Task: estimate the PET-MAD-S 1.6 (machine-learned potential) result for a freestanding sheet of NbSe2 (biaxial strain ε∥ = -1.2%) (remark: without LO-TO splitting).
Answer: top zone-centre optical mode 279 cm-1